{"formula": "RbNCO", "sg": "R3m, no. 160", "case": "lattice parameters set to KNCO values", "xc": "HSE", "calculated smallest direct gap [eV]": 6.160}
{"formula": "CTe2", "sg": "Pbcn, no. 60", "xc": "HSE06+D3", "calculated smallest direct gap [eV]": 1.608, "hole mass (harmonic mean over directions) [m_e]": 0.494}
{"formula": "Ti2ZrPbO7", "sg": "P21/m, no. 11", "case": "lattice parameters set to PbHf2ZrO7 values", "xc": "GGA-PBEsol", "calculated smallest direct gap [eV]": 2.555}
{"formula": "Al3Ra2BaSi3H3", "sg": "R3, no. 146", "xc": "revPBE0", "calculated smallest direct gap [eV]": 2.314}